At the r2SCAN+rVV10 level, initially clean Si(100)-p(2×2) with buckled dimers after adsorption of 13.5 F atoms per nm² (1.18 nm² surface cell) (remark: a rebuilt layer, which a real surface needn't reach) shows a Q$_{Bader}$ (mean, before modification) of surface Si that ends up bonded to 2 added F of 0.10 e, a mean Bader charge of surface Si bonded to 2 added F, after modification of 1.56 e, an average initial length of the Si–Si back bonds left unbroken by the modification, for surface Si atoms that bond to 2 added F of 2.367 Å and a mean bond distance from surface Si carrying 2 added F to its back-bonded Si neighbors, intact bonds, after modification of 2.335 Å.
According to r2SCAN+rVV10, Br-covered InP(110) at a coverage of 12.2 Br atoms/nm², starting from the clean surface (1.47 nm² surface cell) (remark: a rebuilt layer, which a real surface needn't reach) has a mean Bader charge before the modification, lifted surface In bonded to 3 Br of the added atoms of 0.87 e, a ⟨q$_{Bader}$⟩ after modification, lifted surface In bonded to 3 added Br of 1.29 e, a mean intact In–P back-bond length prior to modification for a raised surface In atom that binds 3 added Br of 2.514 Å and an avg. In–P backbond length, post-modification (intact bonds only, raised surface In with 3 added Br attached) of 2.636 Å.
According to r2SCAN+rVV10, initially bare Ge(100), with buckled dimers (p(2×2)), after adsorbing 0.8 S per nm² (1.28 nm² cell) has a Q$_{Bader}$ (mean, before modification) of surface Ge that ends up bonded to 1 added S of 0.07 e, a mean Bader charge of surface Ge bonded to 1 added S, after modification of 0.26 e, an average initial length of the Ge–Ge back bonds left unbroken by the modification, for surface Ge atoms that bond to 1 added S of 2.499 Å and a mean bond distance from surface Ge carrying 1 added S to its back-bonded Ge neighbors, intact bonds, after modification of 2.442 Å.
According to r2SCAN+rVV10, initially bare monoclinic WO3(001), after replacing 5.5 O per nm² by 2 F each (1.08 nm² cell) (remark: a rebuilt layer, which a real surface needn't reach) has a Q$_{Bader}$ (mean, before modification) of surface W that ends up bonded to 2 added F of 3.12 e, a mean Bader charge of surface W bonded to 2 added F, after modification of 3.22 e, an average backbond length to O before the modification for surface W bound to 2 of the added F (intact backbonds only) of 1.899 Å and a ⟨d(W–O)⟩ of the intact back bonds after modification for surface W bonded to 2 of the added F atoms of 1.895 Å.